Task: estimate the r2SCAN meta-GGA result for CaScPb6 in P4/mmm (remark: doubtful).
Answer: density of states within about 0.2 eV of the Fermi level 0.577 states/eV per atom

Task: estimate the vdW-DF2 result for HgMgSe$_{2}$ in Pmmn.
Answer: density of states within about 0.2 eV of the Fermi level 0.190 states/eV per atom

Task: estimate the DFT (PBEsol) result for ScMnTiSi$_{2}$ in C2/m.
Answer: density of states within about 0.2 eV of the Fermi level 0.822 states/eV per atom

Task: estimate the optB88-vdW result for TiIr$_{2}$ in Fd$\bar{3}$m.
Answer: density of states within about 0.2 eV of the Fermi level 1.323 states/eV per atom and energy relative to the Cmmm structure 432.6 meV/atom